DFT results

ZrSi4C5 [P3m1, No. 156] by GFN1-xTB (tight binding) -> hole mass (harmonic mean over directions) 1.306 m_e, elastic constant C11 335.7 GPa, elastic constant C12 111.0 GPa, elastic constant C13 80.22 GPa, elastic constant C33 335.9 GPa
WMnBaO6 [P312, No. 149], +2% strain along [11-20], no Poisson relaxation by PBEsol+DMFT -> largest lasting moment of a d shell in the paramagnet 2.962 μB, largest instantaneous moment of a d shell 3.165 μB